Simulation summary

According to r2SCAN, Na2AuBi (space group Cmcm) has a density of 7.01 g/cm³, an energy above competing phases of -34 meV/atom and a cohesive energy of 2.42 eV/atom.
According to r2SCAN+rVV10, Nd4N3S (space group Pm-3m, no. 221) has a density of 7.20 g/cm³, an energy above competing phases of 194 meV/atom and a states at Fermi level of 0.16 per eV per atom.
According to r2SCAN, LiAlS2 (space group P-4m2, no. 115) has a density of 2.08 g/cm³ and a cohesive energy of 4.22 eV/atom.
At the r2SCAN+rVV10 level, Rb3(PF6)2I (space group R-3c, no. 167) shows a density of 3.44 g/cm³ and a cohesive energy of 4.11 eV/atom.
According to r2SCAN+D4, Zn2(CN2)Cl2 (space group C2/m) has a density of 3.28 g/cm³ and an energy above competing phases of 35 meV/atom.
According to PBE, Tc3CoSi2 (space group P4/mmm, no. 123) has a density of 8.87 g/cm³, an energy above competing phases of 105 meV/atom, a cohesive energy of 6.11 eV/atom and a states at Fermi level of 0.87 per eV per atom.
At the r2SCAN+rVV10 level, Cs3RhClF5 (space group Cm) shows a density of 4.57 g/cm³ and a cohesive energy of 3.89 eV/atom.
At the r2SCAN level, Lu6YOs3 (space group P4mm, no. 99) shows a density of 11.81 g/cm³, an energy above competing phases of 66 meV/atom, a cohesive energy of 5.70 eV/atom and a states at Fermi level of 0.52 per eV per atom.
At the r2SCAN level, K2NiF4-type Ba2ZrO4 shows a density of 6.02 g/cm³, an energy above competing phases of -9 meV/atom and a cohesive energy of 6.40 eV/atom.
According to r2SCAN, Ti2Se2S (space group Immm, no. 71) has a density of 4.91 g/cm³, a cohesive energy of 4.85 eV/atom and a states at Fermi level of 0.618 per eV per atom.
According to PBEsol, LuPtZn (space group Pnma, no. 62) has a density of 13.29 g/cm³ and a states at Fermi level of 0.43 per eV per atom.
According to r2SCAN, NaZnSi (space group P4/nmm, no. 129) has a density of 3.29 g/cm³, an energy above competing phases of 86 meV/atom, a cohesive energy of 2.40 eV/atom and a states at Fermi level of 0.38 per eV per atom.
At the r2SCAN level, Na2H2SeS (space group Pmc2_1, no. 26) shows a density of 1.87 g/cm³, an energy above competing phases of 7 meV/atom and a cohesive energy of 2.80 eV/atom.
According to r2SCAN, Ba2CaIr4 (space group Immm, no. 71) has a density of 9.41 g/cm³, a cohesive energy of 5.17 eV/atom and a states at Fermi level of 0.66 per eV per atom.
According to r2SCAN+D4, SbBr2 (space group C2/m, no. 12) has a density of 4.37 g/cm³ and an energy above competing phases of 64 meV/atom.
At the r2SCAN+rVV10 level, NaGaPb2 (space group C222_1, no. 20) shows a density of 7.19 g/cm³, an energy above competing phases of 89 meV/atom, a cohesive energy of 2.67 eV/atom and a states at Fermi level of 0.07 per eV per atom.